Formula  Symmetry  System  Theory  Calculated widest DOS gap near the Fermi level EF [eV]  Calculated HOMO-LUMO energy gap ΔEHL [eV]
InAl5P2As4  P1  neutral Vac(As) (site 3 of 4), periodic cell with 24 atoms  DD-RSH-CAM  1.009  0.000
Cs3ReO5  Cmcm  neutral Vac(O) (site 1 of 3), periodic cell with 36 atoms  r2SCAN  1.522  1.522